| crystal | space group | method | remark | static permittivity |
|---|---|---|---|---|
| orthorhombic Ga3Sc2N5 | Imm2, No. 44 | GGA-PBEsol | - | 11.8 |
| tetragonal Pb2MgS2Se | I4/mmm, No. 139 | GGA-PBEsol | doubtful | 74.0 |